Computed values

AlP (F-43m) with Zn on 6.25% of the Al sites (1.5×10²¹ cm⁻³), periodic array of neutral dopants, at the undoped r2SCAN lattice, no spin-orbit coupling by LAK on r2SCAN geometries (remark: the same calculation in HSE06 missed its lab check) → conductivity effective mass of the undoped host with the same number of holes in the rigid-band model 0.692 m_e, unscreened ħω_p (undoped host, rigid bands, same hole concentration) 1.74 eV
cubic BN (F-43m) with Mg on 6.25% of the B sites (5.3×10²¹ cm⁻³), periodic array of neutral dopants, at the undoped r2SCAN lattice, no spin-orbit coupling by HSE06 on r2SCAN geometries (remark: this method missed its lab check) → conductivity effective mass of the undoped host with the same number of holes in the rigid-band model 0.738 m_e, unscreened ħω_p (undoped host, rigid bands, same hole concentration) 3.15 eV
cubic SrTiO3 (Pm-3m) with H on 2.08% of the O sites (1.0×10²¹ cm⁻³), periodic array of neutral dopants, at the undoped r2SCAN lattice, no spin-orbit coupling by DFT-r2SCAN (remark: the same calculation in HSE06 missed its lab check) → rigid-band conductivity effective mass of the pure host at the same free-electron density 0.737 m_e, unscreened plasma energy Ep for an equal density of conduction electrons in the frozen band structure of the undoped crystal 1.40 eV
F-43m AlAs containing 3.4×10²⁰ cm⁻³ of Si_Al defects (1.56% of Al sites), neutral dopants in a periodic supercell, undoped r2SCAN lattice parameters, without SOC by LAK on r2SCAN geometries (remark: the same calculation in HSE06 missed its lab check) → rigid-band conductivity effective mass of the pure host at the same free-electron density 0.404 m_e, unscreened plasma energy Ep for an equal density of conduction electrons in the frozen band structure of the undoped crystal 1.08 eV
InAlP₂ (P-4m2) with 6.25% Te substitution for P (1.4×10²¹ cm⁻³), atomically ordered alloy, neutral dopants on a regular lattice, r2SCAN cell of the dopant-free crystal, SOC off by LAK on r2SCAN geometries (remark: the same calculation in HSE06 missed its lab check; the sampled k-points may miss some valleys) → optical mass of the pristine host at the same free-electron density with compensating jellium 0.490 m_e, unscreened plasma frequency of the undoped host with the same number of electrons in a jellium background 1.96 eV
Sb-doped Si₃Ge (P-4m2, 1.04% of Si sites substituted, 3.8×10²⁰ cm⁻³), ordered alloy, neutral dopant supercell, mm2 site bonded to 2 Si and 2 Ge, cell not relaxed after doping (undoped r2SCAN lattice), no spin-orbit by LAK on r2SCAN geometries (remark: the same calculation in HSE06 missed its lab check; another form is close in energy, and other methods may prefer it) → rigid-band conductivity effective mass of the pure host at the same free-electron density 0.440 m_e, unscreened plasma energy Ep for an equal density of conduction electrons in the frozen band structure of the undoped crystal 1.09 eV
Si-doped BP (F-43m, 3.12% of B sites substituted, 1.3×10²¹ cm⁻³), neutral dopants in a periodic supercell, undoped r2SCAN lattice parameters, without SOC by HSE06 on r2SCAN geometries (remark: this method missed its lab check) → rigid-band conductivity effective mass of the pure host at the same free-electron density 0.410 m_e, unscreened plasma energy Ep for an equal density of conduction electrons in the frozen band structure of the undoped crystal 2.12 eV
substitutionally doped 2H-WS₂ (P63/mmc, I on S, site fraction 6.25%, N_I = 2.3×10²¹ cm⁻³), bulk layered compound, periodic impurities in the neutral charge state, lattice vectors from r2SCAN+rVV10 before doping, SOC off by r2SCAN on r2SCAN+rVV10 geometries (remark: the same calculation in HSE06 missed its lab check; the sampled k-points may miss some valleys) → optical mass of the pristine host at the same free-electron density with compensating jellium 0.640 m_e, unscreened plasma frequency of the undoped host with the same number of electrons in a jellium background 2.23 eV
P-doped 2H-MoS₂ (P63/mmc) with 1.56% of S sites substituted (5.8×10²⁰ cm⁻³), bulk layered compound, periodic impurities in the neutral charge state, lattice vectors from r2SCAN+rVV10 before doping, SOC off by LAK on r2SCAN+rVV10 geometries (remark: the same calculation in HSE06 missed its lab check) → conductivity effective mass of the undoped host with the same number of holes in the rigid-band model 0.836 m_e, unscreened ħω_p (undoped host, rigid bands, same hole concentration) 0.975 eV
Si3Ge (P-4m2) with As on 0.521% of the Si sites (1.9×10²⁰ cm⁻³), ordered alloy, periodic array of neutral dopants, site beside 2 Si and 2 Ge, at the undoped r2SCAN lattice, site symmetry mm2, no spin-orbit coupling by TASK on r2SCAN geometries (remark: the same calculation in HSE06 missed its lab check; another form is close in energy, and other methods may prefer it) → rigid-band conductivity effective mass of the pure host at the same free-electron density 0.446 m_e, unscreened plasma energy Ep for an equal density of conduction electrons in the frozen band structure of the undoped crystal 0.763 eV
Si3Ge (P-4m2) with Al on 0.521% of the Si sites (1.9×10²⁰ cm⁻³), ordered alloy, periodic array of neutral dopants, site beside 2 Si and 2 Ge, at the undoped r2SCAN lattice, site symmetry mm2, no spin-orbit coupling by DFT-r2SCAN (remark: the same calculation in HSE06 missed its lab check; another form is close in energy, and other methods may prefer it) → conductivity effective mass of the undoped host with the same number of holes in the rigid-band model 0.315 m_e, unscreened ħω_p (undoped host, rigid bands, same hole concentration) 0.908 eV
Be-doped BP (F-43m, 3.12% of B sites substituted, 1.3×10²¹ cm⁻³), neutral dopants in a periodic supercell, undoped r2SCAN lattice parameters, without SOC by LAK on r2SCAN geometries (remark: the same calculation in HSE06 missed its lab check) → conductivity effective mass of the undoped host with the same number of holes in the rigid-band model 0.419 m_e, unscreened ħω_p (undoped host, rigid bands, same hole concentration) 2.10 eV
InAlP2 (P-4m2) with Zn on 6.25% of the Al sites (6.8×10²⁰ cm⁻³), ordered alloy, periodic array of neutral dopants, at the undoped r2SCAN lattice, no spin-orbit coupling by TASK on r2SCAN geometries (remark: the same calculation in HSE06 missed its lab check) → m*h,opt of the undoped host at matched carrier density with jellium compensation 0.651 m_e, unscreened plasma energy of the undoped host at the same hole concentration with a jellium background 1.20 eV
cubic BN (F-43m) with C/(C+N) = 6.25% (5.3×10²¹ cm⁻³), neutral dopants in a periodic supercell, undoped r2SCAN lattice parameters, without SOC by DFT-r2SCAN (remark: the same calculation in HSE06 missed its lab check) → conductivity effective mass of the undoped host with the same number of holes in the rigid-band model 0.758 m_e, unscreened ħω_p (undoped host, rigid bands, same hole concentration) 3.11 eV
Cd-doped InAlP₂ (P-4m2, 6.25% of In sites substituted, 6.8×10²⁰ cm⁻³), atomically ordered alloy, neutral dopants on a regular lattice, r2SCAN cell of the dopant-free crystal, SOC off by DFT-r2SCAN (remark: the same calculation in HSE06 missed its lab check) → conductivity effective mass of the undoped host with the same number of holes in the rigid-band model 0.661 m_e, unscreened ħω_p (undoped host, rigid bands, same hole concentration) 1.19 eV
F-43m AlP containing 3.8×10²⁰ cm⁻³ of Si_Al defects (1.56% of Al sites), neutral dopants in a periodic supercell, undoped r2SCAN lattice parameters, without SOC by LAK on r2SCAN geometries (remark: the same calculation in HSE06 missed its lab check) → rigid-band conductivity effective mass of the pure host at the same free-electron density 0.419 m_e, unscreened plasma energy Ep for an equal density of conduction electrons in the frozen band structure of the undoped crystal 1.12 eV